BN in F-43m, Mn on B's site, charge 0, spin 2, about D2d symmetry, nucleus: B with 4 N at 1.55 to 1.57 Å, 4.44 Å from the atom with the most spin, mean of 12 alike | PBEsol on HSE06 geometries (remark: the ground state is unsure) | ¹¹B Fermi contact term A_iso 0.03 MHz | b(¹¹B) (A∥ = a + 2b) 0.28 MHz | e²qQ/h for ¹¹B -0.09 MHz | Voronoi spin population of the atom 0.000 electrons